Calculated properties

CdInO(BO3) (Pnma) by r2SCAN -> shear modulus G 45 GPa, E 121 GPa
Al₃BC (P3m1) by r2SCAN -> D_calc 2.80 g/cm^3, formation energy with respect to competing phases 263 meV atom⁻¹, cohesive energy E_c 4.85 eV atom⁻¹, Fermi-level density of states 0.07 per eV per atom
W₄CoSi (P4/mcc) by r2SCAN -> calculated band gap 0.00 eV
ScGeBi (Cmcm) by r2SCAN -> incompressibility 58 GPa